Calculated properties

K2UBr6 (P-31m)
functional: r2SCAN+rVV10
electron effective mass: 17.00 m_e

Ba2SnS3F2 (Pnma)
functional: r2SCAN
electron m* (∥ a): 0.79 m_e
m_e* along c: 1.1 m_e
electron effective mass along b: 5.4 m_e

GdFeSi (P4/nmm)
functional: r2SCAN
average volume of gadolinium atoms by Bader partitioning: 20.1 Å3
average volume of iron atoms by Bader partitioning: 13.4 Å3
average volume of silicon atoms by Bader partitioning: 21.9 Å3

AgCuIn2Te4 (I-42m)
functional: r2SCAN+rVV10 shifted to the HSE06 gap
real part of the refractive index at 589 nm with the electric field perpendicular to c: 3.35
refractive index along the c axis at 589 nm: 3.87

KCo(HCO2)3 (P6322)
functional: r2SCAN+U shifted to the HSE06 gap
real part of the refractive index at 589 nm with the electric field perpendicular to c: 1.52
refractive index along the c axis at 589 nm: 1.62

CaCu6Sb2 (P4/mmm)
functional: r2SCAN
average Ca Bader charge: 1.44 e
average Cu Bader charge: -0.01 e
average Sb Bader charge: -0.68 e

Ca3Ru2Ge7 (Cmmm)
functional: r2SCAN
electric field gradient (EFG) V_zz at ruthenium nuclei: -4.13 ×10²¹ V/m²
quadrupole asymmetry parameter for ruthenium: 0.27
magnitude of the Ru quadrupole coupling constant: 46.0 MHz
highest NQR transition frequency for Ru: 13.6 MHz

Ca2Au8Zn3Ga (C222)
functional: r2SCAN
electric field gradient (EFG) V_zz at calcium nuclei: 0.66 ×10²¹ V/m²
quadrupole asymmetry parameter for calcium: 0.07
magnitude of the Ca quadrupole coupling constant: 0.651 MHz
highest NQR transition frequency for Ca: 0.139 MHz
electric field gradient (EFG) V_zz at gallium nuclei: -1.22 ×10²¹ V/m²
quadrupole asymmetry parameter for gallium: 0.09

Y(SH)S (P21/m)
functional: r2SCAN
cell volume per atom: 19.2 Å^3/atom

K2AuCl4 (P4/mmm)
functional: HSE06
calculated bandgap energy: 1.74 eV

FeCoGe4 (Cmmm)
functional: r2SCAN
imaginary dielectric function ε_2 (interband only) at 3 eV: 25
imaginary dielectric function ε_2 (interband only) at 5 eV: 12

Y4Ir2Ga (R-3m)
functional: r2SCAN
average volume of yttrium atoms by Bader partitioning: 16.4 Å3
average volume of iridium atoms by Bader partitioning: 36.5 Å3
average volume of gallium atoms by Bader partitioning: 23.3 Å3